DFT results

Ho4InSe2 (space group Cmcm), (130) surface | r2SCAN+rVV10 | work function 3.37 eV